{"formula": "VAg₂BaTeS₂Se", "sg": "P1", "xc": "DFT (r2SCAN)", "net magnetization [μ_B/atom]": 0.12}